DFT results

MS0 run on Rb3RhH6 (Fm-3m), (110) surface, 12.2 Å film finished: surface energy = 0.36 J/m²